TiRu6Si5 (titanium ruthenium silicide) (space group Cmmm, No. 65), (010) surface, 12.4 Å thick film by DFT (r2SCAN) (remark: doubtful) => density of states within about 0.2 eV of the Fermi level 0.276 states/eV per atom
α-RuI3 (space group R-3, No. 148) by r2SCAN+rVV10+SOC => density of states within about 0.2 eV of the Fermi level 1.087 states/eV per atom